Computed values

Al(C2H5)3 adsorbed on Al/Sc-terminated Al3Sc(111) precovered with 2.5 Me-amd per nm² (2.03 nm² cell, Me-amd: N,N'-dimethylacetamidinate) was studied in rev-vdW-DF2 (remark: the layer rearranges into a higher form than its reference, and a lower one may exist), where its shortest bond from adsorbate Al to surface Al equals 2.78 Å, its shortest bond from adsorbate Al to surface Sc equals 3.02 Å, its shortest bond from adsorbate C to surface Sc equals 2.42 Å, its shortest bond from adsorbate H to surface Sc equals 2.25 Å, its longest Al-C bond length within the adsorbate equals 2.08 Å and its longest C-C bond length within the adsorbate equals 1.54 Å.

Within rev-vdW-DF2, AlClF2 adsorbed on Al-terminated Ni2Al3(10-11) is found to have a shortest bond from adsorbate Al to surface Al of 2.52 Å, a shortest bond from adsorbate F to surface Al of 1.88 Å, a Al-Cl bond length within the adsorbate of 2.12 Å and a Al-F bond length within the adsorbate of 1.86 Å.

Within rev-vdW-DF2, Al(CH3)F adsorbed on Al-terminated NiAl(100) is found to have a shortest bond from adsorbate Al to surface Al of 2.71 Å, a shortest bond from adsorbate F to surface Al of 1.82 Å, a Al-C bond length within the adsorbate of 1.96 Å, a C-H bond length within the adsorbate of 1.10 Å and a Al-F bond length within the adsorbate of 1.90 Å.

Within rev-vdW-DF2, AlI3 adsorbed on Al-terminated θ-CuAl2(001) precovered with 2.2 Me-amd per nm² (1.83 nm² cell, Me-amd: N,N'-dimethylacetamidinate) (remark: the layer rearranges into a higher form than its reference, and a lower one may exist; the layer has a lower arrangement that the search missed) is found to have a shortest bond from adsorbate Al to surface Al of 2.59 Å, a shortest bond from adsorbate I to surface Al of 3.09 Å and a longest Al-I bond length within the adsorbate of 2.76 Å.

Within rev-vdW-DF2, Al(CH3)2Cl adsorbed on the Al-terminated Al3Ta(110) surface pre-covered by 8.6 C nm⁻² (simulation cell of 1.4 nm² in the surface plane) (remark: the surface itself rearranges; an adsorbed state may be short-lived; it may split as it lands; the layer has a lower arrangement that the search missed; may include a further rebuilding of the surface) is found to have a shortest bond from adsorbate Al to surface Al of 2.59 Å, a shortest bond from adsorbate C to surface Al of 2.10 Å, a shortest bond from adsorbate Cl to surface Al of 2.38 Å, a longest Al-C bond length within the adsorbate of 2.23 Å and a Al-Cl bond length within the adsorbate of 2.31 Å.

Within rev-vdW-DF2, AlH(CH3)2 adsorbed on Al-terminated RuAl(100) precovered with 14.9 Al per nm² (1.07 nm² cell) (remark: the layer is metastable) is found to have a shortest bond from adsorbate Al to surface Al of 2.65 Å, a shortest bond from adsorbate H to surface Al of 1.67 Å, a Al-C bond length within the adsorbate of 1.97 Å and a Al-H bond length within the adsorbate of 1.81 Å.